Computed values

## initially bare α-quartz SiO2(0001), closed by siloxane bridges, after replacing 4.9 O per nm² by S, 1.44 nm² surface cell
r²SCAN+rVV10 results
remark: from a provisional projection
ICOHP(S-Si), mean for added S bonded to 2 Si: -6.94 eV
average covalent bond order ICOBI between S and Si for newly added S bonded to 2 Si: 0.90